Calculated properties

InGaAl2Sb4 [I-42m, No. 121], neutral antisite indium on the aluminum sublattice (In_Al), 32-atom cell, μ_i = μ_i(pure element)
functional: SCAN
remark: doubtful: it includes the strain energy of another functional's geometry
defect formation enthalpy ΔH_f: 0.09 eV

SrTiGeO5 [P2_1/c, No. 14], neutral missing oxygen atom (v_O) (site 3 of 5), 32-atom cell, μ_i = μ_i(pure element)
functional: MACE-MPA-0 (machine-learned potential)
defect formation enthalpy ΔH_f: 3.84 eV

ordered Sc0.6Al0.4N [R-3m, No. 166], neutral missing scandium atom (v_Sc) (site 1 of 2), 40-atom cell, μ_i = μ_i(pure element)
functional: DFT-PBE
remark: doubtful: it includes the strain energy of another functional's geometry
defect formation enthalpy ΔH_f: 8.96 eV

ordered Si2.5Ge0.5C2 [Cm, No. 8], neutral germanium self-interstitial (Ge_i), 30-atom cell, μ_i = μ_i(pure element)
functional: PET-MAD-S 1.6 (machine-learned potential)
defect formation enthalpy ΔH_f: 6.98 eV